DFT results

- fcc Cu Σ5(310)[001] symmetric tilt grain boundary with substitutional Zn, one Zn atom per 0.20 nm² of boundary, pulled along its normal at 0 K with the lateral lattice held, 40-site bicrystal 3.6 Å across at its narrowest with boundaries 12 Å apart: RPBE (remark: not checked against measurements; usually a few % past an instability) ideal strength in tension, taken as the highest normal stress 12.9 GPa
- bulk AlN (P63mc) in which tin occupies 6.25% of the aluminum positions (impurity density 3.0×10²¹ cm⁻³), periodic array of neutral dopants, at the undoped r2SCAN lattice, no spin-orbit coupling: LAK on r2SCAN geometries (remark: not checked against measurements) magnetic moment per impurity atom 1 μ_B, local magnetization on Sn 0.19 μ_B, contribution of Sn's neighbours to the magnetic moment 0.46 μ_B
- monoclinic zirconium oxide, O-site N complexed with Zr-site Sc, charge -1, spin 1/2, on the O site with 4 Zr at a mean 2.21 Å, about C1 symmetry, nucleus: O with 3 Zr at 2.05 to 2.18 Å, 2.83 Å from the atom with the most spin: r2SCAN on HSE06 geometries (remark: this charge is never the stable one) nuclear quadrupole coupling constant of ¹⁷O -0.51 MHz, spin density integrated over the atom's Voronoi cell 0.031 electrons
- unpassivated RuO2(110) surface, etch step CF4(g) → CF3 (on 1 Ru) + F (on 1 Ru), where the CF3 is held only through its F, with no bond from its C to the surface (CF4 breaking its C-F bond), 1.18 nm² cell: r2SCAN+rVV10 (remark: not checked against measurements; a far lower form of the product probably exists; r2SCAN+rVV10's magnetism here may be an artefact) E(product) − E(separated reactants) 0.94 eV
- Si(NH2)2(OH)-NHSiH3 + HF reaction in water (Si–N bond breaking, silicon nitride cluster model), 6 further explicit waters, etchant at 1 mol/L, associative path: r2SCAN-D4/SMD//B3LYP-D4 (remark: this method missed its lab check; probably overstates the barrier, as another protonated group would leave first; ωB97M-V's Si-N barriers are far below those from measured etch rates) ΔG‡ at 25 °C (maximum rise in G from the reactants or any prior minimum) 38.3 kJ/mol, common logarithm of the transition-state theory (TST) rate per bond per second in 1 molar etchant at 25 °C 6.1
- β-Ga2O3 (C2/m), S on O's site next to a vacancy of Ga, on the Ga site with 4 O neighbours at a mean 1.84 Å and the O site with 3 Ga neighbours at a mean 1.91 Å, net spin 0 μB at charge -1 and 1 μB at charge -2, in a metastable form at charge -1: r2SCAN (remark: the same atoms are lower as another defect; a lower electronic state was found; one charge is never the lowest (negative U); one vibration describes it poorly; such barriers missed their lab check, and real ones can be far lower) classical e⁻ capture barrier (CCD curve crossing, q_initial = -1) 0.30 eV
- Al3Ru2 (I4/mmm, #139), Rh diffusion via vacancies, starting from Rh on Al's site and a vacancy of Al, whose lowest pair has Rh moved to Ru's site, rich limits set by the pure elements or spontaneous vacancies, ignoring other compounds: optB86b-vdW on r2SCAN geometries (remark: the same calculation in r2SCAN missed its lab check; an upper bound; diffusion in real samples may be far faster) Ea for diffusion, equilibrium cv, Ru-rich 2.52 eV, Ea for diffusion, equilibrium cv, Al-rich 3.63 eV
- amorphous In-Ga-Zn oxide (In:Ga:Zn = 5:1:6), In atom (bonded to 6 O; 3.31 Å from the defect) at an O vacancy (charge +2; the missing O was bonded to 3 In; nearest metals In at 2.1 Å, In at 2.3 Å, In at 2.4 Å, In at 3.0 Å and In at 3.2 Å): r2SCAN (remark: such values missed their lab check, which had only other elements; a learned potential made the glass) quadrupole coupling constant C_Q of ¹¹⁵In 171 MHz, quadrupolar asymmetry parameter ηQ 0.35
- the aqueous conversion of [Ba(H2SiO4)(H2O)8] (distorted capped square antiprismatic, singlet, ligand bound by 1 O, protonated at O ×2) to [Ba(H3SiO4)(OH)(H2O)6] (dodecahedral, singlet, ligand bound by 1 O, protonated at O ×3), balanced by liquid water; ligand, in any protonation state: silicate: LC-ωPBE-D3(BJ)/SMD//B3LYP-D4 with no outer waters (remark: not checked against measurements) standard Gibbs free energy change at 25 °C -5.5 kJ/mol
- bixbyite yttrium(III) oxide, O-site F, net spin 0 μB at charge +1 and 1 μB at charge 0: HSE06 (remark: from an extrapolated curve; such values missed their lab check) lattice relaxation energy in charge state 0, starting from the relaxed structure of charge state +1 1.29 eV, Huang–Rhys factor S for relaxation in charge state 0 from the geometry of charge state +1 35
- RuCp2 adsorbed on fluorinated bixbyite In2O3(111), with 10.1 F per nm², coverage 0.56 per nm², intact: rev-vdW-DF2//r2SCAN+rVV10 (remark: not checked against measurements; the gap nearly closes, so it's sensitive to the cell and method; one of several forms of this termination) electronic adsorption energy ΔE_ads, exothermic negative -0.75 eV
- MgZn3Se4 (P-43m), interstitial W, an ordered alloy, in the growth that favours it most, with chemical potentials relative to the elements of 0 eV for W: r2SCAN with HSE06 band edges (remark: a lower state may be missing; not checked against measurements) formation energy E_f of the defect with charge +2 for a Fermi level at the top of the valence band 2.44 eV, formation energy E_f of the defect with charge +1 for a Fermi level at the top of the valence band 4.05 eV, formation energy E_f of the defect with charge 0 for a Fermi level at the top of the valence band 6.40 eV, formation energy E_f of the defect with charge -1 for a Fermi level at the top of the valence band 8.90 eV, formation energy ΔEf with the Fermi level at the center of the bandgap 5.08 eV
- amorphous InGaZnO4 slab bearing 6.9 OH per square nanometer of surface, band of the bend of OH bonded to Ga and Mo (one mode per cell) at the reacting site before the step O-H* + O-MoO2Cl* → (O)2MoO2* + HCl (earlier: MoO2Cl2 binds at O-H and loses Cl as HCl), 1.2 nm² cell: rev-vdW-DF2 (remark: not checked against measurements; one small patch, and a learned potential made the glass) IR intensity per cell from the dynamic dipole normal to the surface 1.9 km/mol
- a-HfO2 on a-In3GaZn2O8, Zn atom (bonded to 4 O at 1.89 to 1.99 Å; 2.2 Å from the defect's centre; 5.0 Å into the amorphous In3GaZn2O8 from the interface) at interstitial H (charge +1; 3.2 Å into the amorphous In3GaZn2O8 from the interface) in a stack: r2SCAN ΔSCF on HSE06 geometries (remark: atoms' shifts narrowly missed their lab check; one small model of the interface) Zn 2p core-level shift with respect to the mean binding energy in the interior of a-In3GaZn2O8 without the defect 0.00 eV
- a bilayer of HfSSe (S-Hf-Se from the bottom) midway between AbC AcB and AbC BaC stacking, sites lettered from the bottom, anions in capitals: r2SCAN+rVV10 (remark: not checked against measurements) ΔE vs. AbC AcB stacking 10.87 meV per unit cell, van der Waals gap (distance between facing atomic planes) 3.240 angstrom, electrostatic potential difference (vacuum above minus vacuum below) -95.9 mV
- amorphous In-Ga-Zn oxide (In:Ga:Zn = 2:1:3), Ga atom (bonded to 4 O; to 5 O without the defect; 2.61 Å from the defect) at interstitial H (charge -1; as a hydroxyl; nearest metals Zn at 2.4 Å, Ga at 2.5 Å, Ga at 2.5 Å, Ga at 2.6 Å and Zn at 3.3 Å): r2SCAN (remark: not checked against measurements; a learned potential made the glass; metals trap two of the electrons, and in HSE06 such forms are almost never as stable as charge +1; includes a lasting rearrangement of the glass; without the cell's charged background, about 0.2 eV higher per unit of positive charge; with the core hole its sign may differ) initial-state Ga 1s core-level binding energy shift relative to the Ga average in the defect-free film -0.27 eV, initial-state Ga 1s core-level binding energy shift relative to the same atom in the defect-free structure -0.15 eV
- wurtzite aluminium nitride (P63mc, #186), Al-site Ca complexed with Al-site Ge, charge +1, spin 1/2, about C1 symmetry, nucleus: Ca with 5 N at 2.17 to 2.90 Å, part of the defect, 2.21 Å from the atom with the most spin: PBEsol on HSE06 geometries (remark: the isotropic part lacks core polarization) ⁴³Ca Fermi contact coupling 4.47 MHz, anisotropic ⁴³Ca hyperfine constant b (A∥ = a + 2b) -8.63 MHz
- β-ZrF4(100) plus one ZrF4 formula unit, ligand transfer F* + AlCl(CH3)2 → Cl* + AlF(CH3)2, which hands Cl to the added Zr atom (originally bonded to 6 F; already with 1 Cl in place of as many F), 1.54 nm² cell: r2SCAN+rVV10 Bader charge on the reacting Zr atom in the transition state 2.76 e, Bader charge on the reacting F atom in the transition state -0.71 e, Bader charge on the reacting Al atom in the transition state 2.37 e, Bader charge on the reacting Cl atom in the transition state -0.65 e
- diamond-cubic Ge (Fd-3m), Pd on Ge's site, net spin 0 μB at charge 0 and 1 μB at charge -1: HISS (remark: the spin is unsure) configuration-coordinate difference ΔQ between the q = 0 and q = -1 equilibrium geometries 5.72 amu^½ Å, ΔR_max between charge states 0 and -1 0.21 angstrom
- H3O⁺-driven hydrolytic Si–C bond breaking in aqueous solution for Si(OH)3–CH2F, a cluster model of an unexposed or plasma-treated low-k film, 3 further explicit waters, etchant at 1 mol/L, an alternative to the lowest path found, associative path: PBE0-D3(BJ)/SMD//B3LYP-D4 (remark: this method missed its lab check; probably too high, as the hydronium must stay beside the bond) ΔG‡ at 25 °C (maximum rise in G from the reactants or any prior minimum) 192.0 kJ/mol
- CdMg3Te4 (P-43m, #215), Cd-site In, an ordered alloy: HSE06 (remark: a charge may not be stable; this method missed its lab check on levels) emission bandwidth at 300 K for hole capture by a center of charge 0 0.38 eV
- reaction ZrBr4* + AlI2* → AlBrI2* + ZrBr3* on Al-terminated D023-ZrAl3(110): r2SCAN+rVV10//rev-vdW-DF2 (remark: the same calculation in rev-vdW-DF2 missed its lab check; further bonds break past the saddle) energy barrier measured from the isolated adsorbed reactants 0.81 eV
- transition state 3 for aqueous-phase rupture of the Si–N bond by H₂O with NH3 assistance in a Si(NHSiH3)2(NH2)-NH2 cluster representing silicon nitride, 3 further explicit waters, etchant at 1 mol/L, associative path; at this point: Si-N breaks: ωB97M-V/SMD//B3LYP-D4 Wiberg bond order between the central Si and the leaving N 0.19, IAO partial charge of the central Si 1.74 e, IAO atomic charge on the departing N atom -0.81 e
- amorphous In-Ga-Zn oxide (In:Ga:Zn = 2:3:1), O atom (bonded to 1 In, 1 Ga and 1 Zn; 3.59 Å from the defect) at an O vacancy holding one H (charge +1; as H on metal; the missing O was bonded to 2 In and 1 Ga; nearest metals Ga at 1.9 Å, In at 1.9 Å, In at 2.5 Å, Ga at 2.9 Å and Zn at 3.0 Å): r2SCAN (remark: such values missed their lab check; a learned potential made the glass) C_Q (e²qQ/h) of ¹⁷O -5.13 MHz, quadrupolar asymmetry parameter ηQ 0.78